First-principles data

Q: What does LDA+SOC give for trigonal NbTiMoS6 [P3m1, trigonal]?
A: The theoretical E_gap is 0.00 eV.

Task: estimate the r²SCAN+SOC result for HfZrVN2 [R3m] (on the lattice of HfZrNbN2).
Answer: electronic density of states near the Fermi level (within about 0.2 eV) 0.507 states/eV per atom

Task: estimate the r2SCAN result for tetragonal In4GeS3 [I4/mmm, tetragonal] (uniaxially strained by +2% along [100], zero transverse strain).
Answer: mean NN distance 2.793 Å, shortest center-to-vertex distance in the Ge coordination polyhedron 2.781 Å and maximum first-shell bond length around germanium 2.866 Å

Q: What does PET-OMAD-S (machine-learned potential) give for tetragonal ZnTiN2 [I-42d, tetragonal]?
A: The lowest optical phonon frequency at Γ (imaginary shown as negative) is 149.5 cm-1.

Q: What does PBEsol give for orthorhombic Ga2SSe2 [Imm2, orthorhombic]?
A: The lowest optical phonon frequency at Γ (imaginary shown as negative) is 79.28 cm-1, the average electronic part of the relative permittivity is 7.489, the Tr(κ_L)/3 at room temperature is 7.652 W/mK, the average κ_L at room temperature (isotopically pure) is 7.860 W/mK and the polarization-averaged long-wavelength refractive index is 2.737.

Q: What does PBEsol+D3(BJ) give for rhombohedral InAl4PAs4 [R3m, rhombohedral]?
A: The theoretical E_gap is 0.84 eV.

Task: estimate the SCAN+rVV10 result for La2ZnAl3 [R-3m].
Answer: electronic density of states near the Fermi level (within about 0.2 eV) 0.467 states/eV per atom

Q: What does rVV10 give for trigonal ReNiPdSe6 [P312, trigonal]?
A: The electronic density of states near the Fermi level (within about 0.2 eV) is 0.856 states/eV per atom.

Q: What does r²SCAN+rVV10 give for orthorhombic SnO [Pmn2_1, orthorhombic] (under biaxial strain of -2% in the (001) plane)?
A: The ε_zz (z normal to the (001) plane) is 3.455 %.

Task: estimate the PET-OMat-S (machine-learned potential) result for tetragonal Ir10CoNi [I4/mmm, tetragonal].
Answer: enthalpy of formation 0.02 eV/atom

Task: estimate the TASK result for trigonal TiSi3C4 [P3m1, trigonal] (uniaxial [1-100] strain of +0.8%).
Answer: theoretical E_gap 1.46 eV

Q: What does r2SCAN give for monoclinic ordered Sc0.5Ga0.5N [Cm, monoclinic] (remark: without LO-TO splitting)?
A: The highest Γ-point phonon frequency is 706 cm-1.

Task: estimate the r²SCAN+D3(BJ)-ATM result for KLiB2O4 [I-4].
Answer: theoretical E_gap 6.75 eV

Task: estimate the r2SCAN result for monoclinic Li2YScSe4 [P2/m, monoclinic].
Answer: average electronic part of the relative permittivity 6.539 and polarization-averaged long-wavelength refractive index 2.557

Q: What does HSE06 give for cubic CuPt3Al8 [Pm-3m, cubic]?
A: The theoretical E_gap is 0.00 eV.

Q: What does HSE06+D3(BJ) give for rhombohedral MgBi2Te4 [R-3m, rhombohedral] (+1.2% shear, axes [0001] and [1-100])?
A: The theoretical E_gap is 0.92 eV.

Q: What does HSE06 give for ZnRh2In [Fm-3m] (on the lattice of FeRh2In)?
A: The lowest optical phonon frequency at Γ (imaginary shown as negative) is 175.1 cm-1.

Q: What does r2SCAN give for tetragonal AlGa2PSb2 [I-4m2, tetragonal]?
A: The volumetric mass density is 4.696 g/cm^3, the mean NN distance is 2.538 Å, the unit-cell parameter a is 4.182 Å, the unit-cell edge length c is 17.83 Å and the mean Sb-site bond distance (CN = 4) is 2.627 Å.

Task: estimate the r²SCAN+SOC result for monoclinic La2Al2TeSe3 [Pm, monoclinic].
Answer: effective mass of electrons 0.77 m_e

Task: estimate the optB88-vdW result for Sc3Se2S2 [C2/m].
Answer: electronic density of states near the Fermi level (within about 0.2 eV) 0.311 states/eV per atom

Task: estimate the HSE06 result for cubic ordered Zr0.5Ti0.5Zn2 [F-43m, cubic] (under biaxial strain of +2.25% in the (001) plane).
Answer: electronic density of states near the Fermi level (within about 0.2 eV) 0.291 states/eV per atom, spin polarization around the Fermi energy -0.63 %, maximum spin magnetic moment on a single atom 1.620 Bohr magnetons, elastic strain energy 10.42 meV/atom and average in-plane stress (tensile positive) 4.369 GPa

Task: estimate the r2SCAN result for chalcopyrite MgSiN2 (at 5 gigapascals).
Answer: mean atomic volume 10.3 Å³/atom

Q: What does PBEsol give for tetragonal Pt5Au [P4/mmm, tetragonal]?
A: The lowest optical phonon frequency at Γ (imaginary shown as negative) is 46.58 cm-1.

Task: estimate the r2SCAN result for KHg2-type SrAl2.
Answer: λ_e-ph 0.137 and electron mean free path at room temperature 22.72 nm

Q: What does LDA give for tetragonal PtIr2CuAl4 [P4mm, tetragonal]?
A: The theoretical E_gap is 0.00 eV.

Q: What does HSE06 give for SrNiCuSi [R3m] (on the lattice of SrNiCuGa)?
A: The electronic density of states near the Fermi level (within about 0.2 eV) is 0.404 states/eV per atom and the mean Fermi velocity ⟨v_F⟩ is 6.286 10⁵ m/s.

Q: What does HSE06 give for Ba2RuZnO6 [Fm-3m] (remark: not the ground state)?
A: The mean atomic volume is 13.1 Å³/atom.

Task: estimate the BEEF-vdW result for rhombohedral Mg2CdZn2O5 [R3m, rhombohedral].
Answer: enthalpy of formation -1.87 eV/atom

Q: What does PET-OMAD-S (machine-learned potential) give for cubic Sc3GaPb [Pm-3m, cubic]?
A: The lowest optical phonon frequency at Γ (imaginary shown as negative) is 60.61 cm-1.

Q: What does rMS-RPBEl give for orthorhombic Be2PN3 [Cmc2_1, orthorhombic]?
A: The direction-averaged hole mass m_h (harmonic mean) is 0.969 m_e.

Q: What does r²SCAN+D3(BJ) give for monoclinic Sb2S3 [P2_1/c, monoclinic] (under biaxial strain of +1.6% in the (010) plane, other dimensions fixed) (remark: without LO-TO splitting)?
A: The highest Γ-point phonon frequency is 351 cm-1.

Task: estimate the r²SCAN+D3(BJ)-ATM result for monoclinic LiVSe3 [Cm, monoclinic] (remark: doubtful).
Answer: average electronic part of the relative permittivity 7.474 and polarization-averaged long-wavelength refractive index 2.734